Calculated properties

r2SCAN run on amorphous 2:1:3 indium-gallium-zinc oxide, In atom (neighbours O at 2.11, 2.14, 2.18, 2.18, 2.43 and 2.58 Å; nearest metal Zn at 3.20 Å; 2.19 Å from the defect) at an O vacancy (charge +2; the missing O was bonded to 3 In and 1 Zn; nearest metals In at 2.2 Å, Zn at 2.4 Å, In at 2.4 Å, In at 2.5 Å and Zn at 2.8 Å) (remark: such values missed their lab check, which had only other elements; a learned potential made the glass) finished: ¹¹⁵In nuclear quadrupole coupling constant (C_Q) = 120 MHz, η_Q = 0.53
r2SCAN run on amorphous indium gallium oxide with an atomic In:Ga ratio of 2:1, In atom (bonded to 6 O; 3.26 Å from the defect) at an O vacancy holding one H (charge +1; as H on metal; the missing O was bonded to 1 In and 2 Ga; nearest metals Ga at 1.8 Å, Ga at 2.0 Å, In at 2.6 Å, In at 3.3 Å and In at 3.3 Å) (remark: such values missed their lab check, which had only other elements; a learned potential made the glass) finished: ¹¹⁵In nuclear quadrupole coupling constant (C_Q) = -168 MHz, η_Q = 0.69
HSE06 on r2SCAN geometries run on amorphous indium gallium oxide with an atomic In:Ga ratio of 1:2, In atom (bonded to 6 O; 3.89 Å from the defect) at an O vacancy holding one H (charge -1; as H on metal; the missing O was bonded to 2 In and 1 Ga; nearest metals In at 1.6 Å, Ga at 1.8 Å, In at 2.5 Å, Ga at 3.1 Å and Ga at 3.3 Å) (remark: such values missed their lab check, which had only other elements; a learned potential made the glass; metals trap two of the electrons, and in HSE06 such forms are almost never as stable as charge +1) finished: ¹¹⁵In nuclear quadrupole coupling constant (C_Q) = -158 MHz
r2SCAN run on amorphous indium gallium oxide with an atomic In:Ga ratio of 3:1, In atom (bonded to 5 O; 3.44 Å from the defect) at an O vacancy (charge +2; the missing O was bonded to 3 In; nearest metals In at 2.5 Å, In at 2.6 Å, In at 2.9 Å, Ga at 3.1 Å and In at 3.2 Å) (remark: such values missed their lab check, which had only other elements; a learned potential made the glass; includes a lasting rearrangement of the glass) finished: ¹¹⁵In nuclear quadrupole coupling constant (C_Q) = -315 MHz, η_Q = 0.32
r2SCAN run on amorphous 2:1:2 indium-gallium-zinc oxide, In atom (bonded to 6 O; to 5 O without the defect; 2.65 Å from the defect) at interstitial H (charge -1; as a hydroxyl; nearest metals In at 2.7 Å, Zn at 2.7 Å, Zn at 2.7 Å, Ga at 2.9 Å and Zn at 3.0 Å) (remark: such values missed their lab check, which had only other elements; a learned potential made the glass; metals trap two of the electrons, and in HSE06 such forms are almost never as stable as charge +1; includes a lasting rearrangement of the glass) finished: ¹¹⁵In nuclear quadrupole coupling constant (C_Q) = -198 MHz, η_Q = 0.63
HSE06 on r2SCAN geometries run on amorphous 4:1:1 indium-gallium-zinc oxide, In atom (bonded to 4 O and 1 H; to 6 O without the defect; 2.02 Å from the defect) at an O vacancy holding one H (charge -1; as H on metal; the missing O was bonded to 4 In; nearest metals In at 1.8 Å, In at 2.1 Å, In at 2.5 Å, In at 2.5 Å and Ga at 3.4 Å) (remark: such values missed their lab check, which had only other elements; a learned potential made the glass; it may ionize in a larger cell; metals trap two of the electrons, and in HSE06 such forms are almost never as stable as charge +1; the sign means little, as η is near 1) finished: ¹¹⁵In nuclear quadrupole coupling constant (C_Q) = -136 MHz
LAK on r2SCAN geometries run on amorphous 2:3:1 indium-gallium-zinc oxide, In atom (bonded to 5 O at 2.06 to 2.22 Å), defect-free, melt-quenched sample 4 (remark: such values missed their lab check, which had only other elements; a learned potential made the glass; the sign means little, as η is near 1) finished: ¹¹⁵In nuclear quadrupole coupling constant (C_Q) = 133 MHz
r2SCAN with semicore states run on amorphous 10:1:1 indium-gallium-zinc oxide, In atom (bonded to 5 O at 2.09 to 2.31 Å), defect-free, melt-quenched sample 5 (remark: such values missed their lab check, which had only other elements; a learned potential made the glass) finished: ¹¹⁵In nuclear quadrupole coupling constant (C_Q) = 264 MHz
LAK on r2SCAN geometries run on amorphous indium gallium oxide with an atomic In:Ga ratio of 1:1, In atom (neighbours O at 2.01, 2.12, 2.13, 2.23 and 2.27 Å; nearest metal Ga at 3.37 Å; 2.29 Å from the defect) at an O vacancy (charge +2; the missing O was bonded to 3 In and 1 Ga; nearest metals In at 2.1 Å, Ga at 2.2 Å, In at 2.3 Å, In at 2.6 Å and Ga at 3.4 Å) (remark: such values missed their lab check, which had only other elements; a learned potential made the glass; the sign means little, as η is near 1) finished: ¹¹⁵In nuclear quadrupole coupling constant (C_Q) = -274 MHz, η_Q = 0.95
LAK on r2SCAN geometries run on amorphous 3:1:1 indium-gallium-zinc oxide, In atom (bonded to 6 O; to 5 O without the defect; 2.75 Å from the defect) at interstitial H (charge -1; as a hydroxyl; nearest metals Ga at 2.6 Å, Ga at 2.7 Å, In at 2.7 Å, In at 2.8 Å and In at 3.2 Å) (remark: such values missed their lab check, which had only other elements; a learned potential made the glass; metals trap two of the electrons, and in HSE06 such forms are almost never as stable as charge +1) finished: ¹¹⁵In nuclear quadrupole coupling constant (C_Q) = -144 MHz
r2SCAN run on amorphous indium zinc oxide with an atomic In:Zn ratio of 1:1, In atom (bonded to 6 O; 3.56 Å from the defect) at an O vacancy holding two H (charge +2; as one H on metal and a hydroxyl; the missing O was bonded to 2 In and 2 Zn; nearest metals Zn at 1.9 Å, In at 2.1 Å, Zn at 2.6 Å, In at 3.0 Å and In at 3.6 Å) (remark: such values missed their lab check, which had only other elements; a learned potential made the glass) finished: ¹¹⁵In nuclear quadrupole coupling constant (C_Q) = -273 MHz, η_Q = 0.55
r2SCAN run on amorphous 4:2:3 indium-gallium-zinc oxide, In atom (bonded to 6 O; 3.56 Å from the defect) at an O vacancy holding one H (charge -1; as H on metal; the missing O was bonded to 1 In, 1 Ga and 2 Zn; nearest metals Zn at 1.6 Å, Ga at 1.7 Å, Zn at 2.0 Å, In at 2.6 Å and Zn at 3.2 Å) (remark: such values missed their lab check, which had only other elements; a learned potential made the glass; it may ionize in a larger cell; metals trap two of the electrons, and in HSE06 such forms are almost never as stable as charge +1) finished: ¹¹⁵In nuclear quadrupole coupling constant (C_Q) = -137 MHz, η_Q = 0.65
r2SCAN with semicore states run on amorphous In-Ga-Zn oxide (In:Ga:Zn = 1:3:6), In atom (bonded to 5 O at 2.06 to 2.23 Å), defect-free, quenched sample 5 (remark: such values missed their lab check, which had only other elements; a learned potential made the glass) finished: ¹¹⁵In nuclear quadrupole coupling constant (C_Q) = -166 MHz
LAK on r2SCAN geometries run on amorphous In-Ga-Zn oxide (In:Ga:Zn = 1:4:1), In atom (bonded to 5 O and 1 H; to 6 O without the defect; 2.04 Å from the defect) at an O vacancy holding two H (charge +2; as one H on metal and a hydroxyl; the missing O was bonded to 1 In, 1 Ga and 1 Zn; nearest metals Ga at 2.0 Å, In at 2.2 Å, Zn at 2.2 Å, Ga at 3.2 Å and Ga at 3.8 Å) (remark: such values missed their lab check, which had only other elements; a learned potential made the glass) finished: ¹¹⁵In nuclear quadrupole coupling constant (C_Q) = -290 MHz
LAK on r2SCAN geometries run on amorphous indium zinc oxide with an atomic In:Zn ratio of 1:3, In atom (bonded to 4 O; to 5 O without the defect; 3.96 Å from the defect) at an O vacancy (charge +2; the missing O was bonded to 1 In and 3 Zn; nearest metals Zn at 2.3 Å, In at 2.3 Å, Zn at 2.6 Å, Zn at 2.7 Å and Zn at 2.7 Å) (remark: such values missed their lab check, which had only other elements; a learned potential made the glass) finished: ¹¹⁵In nuclear quadrupole coupling constant (C_Q) = -268 MHz
HSE06 on r2SCAN geometries run on glassy In₂O₃, In atom (bonded to 5 O; to 6 O without the defect; 3.84 Å from the defect) at interstitial H (charge +1; as a hydroxyl; nearest metals In at 2.4 Å, In at 2.4 Å, In at 2.5 Å, In at 2.7 Å and In at 3.5 Å) (remark: such values missed their lab check, which had only other elements; a learned potential made the glass; the structure isn't a minimum in HSE06) finished: ¹¹⁵In nuclear quadrupole coupling constant (C_Q) = 171 MHz